1. Cu2Co5Ru (space group #71): LDA (VWN) net magnetic moment μ 0.98 μ_B/atom
2. GaScRbF7 (space group #74): r2SCAN meta-GGA lowest photon energy hν with α ≥ 10 μm⁻¹ 7.089 eV, spectral reflectance at 589 nm 4.382 %, index of refraction at 589 nm 1.530, optical extinction coefficient at a wavelength of 589 nm 0.000, index of refraction at 193 nm 1.780, optical extinction coefficient at a wavelength of 193 nm 0.009
3. Pd7Hf (space group #225), at 1.5 GPa: r2SCAN meta-GGA average volume per atom 15.3 Å³/atom
4. Ni5Ir (space group #189): r2SCAN meta-GGA net magnetic moment μ 0.77 μ_B/atom
5. CaSrNI (space group #187), P3m1 order with 0% unlike pairs: PET-OMat-S (machine-learned potential) energy relative to the ordered P63mc structure 1.391 meV/atom
6. Ir2Ni3Si5 (space group #12): DFT (PBEsol) average volume per atom 12.2 Å³/atom
7. Ga4AgCu3Pt8 (space group #71), at 10 GPa: DFT (PBEsol) density of electronic states g(E) within roughly 0.4 eV on either side of the Fermi level 0.251 states/eV per atom
8. AgTeS2 (space group #31), at 3 GPa: r2SCAN+D3(BJ)-ATM calculated band gap 0.00 eV